Simulation summary

Q: What does PET-OMat-S (machine-learned potential) give for the Au₃AgIn₅(100) surface (space group I4̄m2) (6.9 Å thin film)?
A: The surface energy is 0.5 J/m2.

Task: estimate the r2SCAN meta-GGA result for the (010) surface of TiAl5 (space group Cmmm) (12.5 Å film).
Answer: surface energy 1.0 J/m2

Task: estimate the HSE03 result for the (100) surface of YPt2Cu (space group I4/mmm) (10.2 Å film) (remark: doubtful: it includes the strain energy of another functional's geometry).
Answer: surface energy 1.5 J/m2

Q: What does WC give for the Li₂MgTiO₄(100) surface (space group I4̄m2) (4.0 Å thin film) (remark: doubtful: it includes the strain energy of another functional's geometry)?
A: The surface energy is 0.7 J/m2.

Q: What does SevenNet-l3i5 (machine-learned potential) give for the (010) surface of Ba2Zn2PAsO (space group Cm) (8.1 Å film)?
A: The surface energy is 0.5 J/m2.

Task: estimate the HSE06 hybrid DFT result for the CrGa₂Sb₂(010) surface (space group Ibam) (11.7 Å thin film) (remark: doubtful: it includes the strain energy of another functional's geometry).
Answer: surface energy 0.3 J/m2

Q: What does HISS give for the (11-20) surface of BaLaAu4 (space group P6/mmm) (4.8 Å film) (remark: doubtful: it includes the strain energy of another functional's geometry)?
A: The surface energy is 0.8 J/m2.

Task: estimate the r2SCAN meta-GGA result for the (100) surface of Cs2GeF2Cl4 (space group I4/mmm) (3.5 Å film).
Answer: surface energy 0.2 J/m2

Q: What does rMS-RPBEl give for the (100) surface of AgHg2AlSe4 (space group I-42m) (6.0 Å film) (remark: doubtful: it includes the strain energy of another functional's geometry)?
A: The surface energy is 0.1 J/m2.

Q: What does HSE06 hybrid DFT give for the YRh₂GaSi(100) surface (space group P4/nmm) (4.1 Å thin film) (remark: doubtful: it includes the strain energy of another functional's geometry)?
A: The surface energy is 1.6 J/m2.

Task: estimate the r2SCAN meta-GGA result for the PdAg₂(100) surface (space group Pnma) (11.5 Å thin film).
Answer: surface energy 1.3 J/m2

Q: What does r²SCAN+SOC give for the Y₂PTe(112̄0) surface (space group R3̄m) (8.1 Å thin film) (remark: doubtful: it includes the strain energy of another functional's geometry)?
A: The surface energy is 1.2 J/m2.